* pristine (111) facet of Rh, ordered monolayer of the phosphonic acid C12H24F3O3P (R-PO(OH)2 → RPO3H* + ½ H2, R = 12,12,12-trifluorododecyl), 1-molecule cell, 4.02 molecules/nm²: rev-vdW-DF2 (remark: this kind of calculation missed its lab check; such tilts were far too large) tilt of the tails from the surface normal 45 degrees
* atomic H coadsorbed with 3.7 preadsorbed B atoms per nm² on Ir(211), surface cell area 1.09 nm²: rev-vdW-DF2 (remark: this method missed its lab check on clean surfaces) formation energy (against H2(g)) -0.71 eV, change in adsorption energy from the clean surface (positive if weaker) 0.06 eV
* hydroxylated α-cristobalite SiO2(101) (single silanols, 4.9 OH/nm²), band of the bend of OH bonded to Hf (mixed with the Hf-O stretch of OH bonded to Hf; torsion of OH bonded to Si; the lower in wavenumber of 2 such; one mode per cell) at the reacting site before the step O-HfCl(OH)2* + H2O → O-Hf(OH)3* + HCl (earlier: HfCl4 binds at O-H and loses Cl as HCl, then H2O replaces the grafted group's Cl with OH, releasing HCl (twice)), cell area 1.6 nm²: r²SCAN+rVV10 (remark: not checked against measurements) infrared intensity (per cell, field normal to the surface) 0.3 km/mol
* zinc-blende SiGe, substitutional Ag impurity at the Si site, an ordered alloy, charge -1, spin 1, about C3v symmetry, nucleus: Ag with 4 Ge at 2.44 to 2.51 Å, part of the defect and with the most spin: HSE06 (remark: the ground state is unsure) net spin on the atom (in its Voronoi cell) 0.291 electrons, net s spin on the atom (in its PAW sphere) -0.003 electrons, net p spin on the atom (in its PAW sphere) 0.043 electrons, net d spin on the atom (in its PAW sphere) 0.074 electrons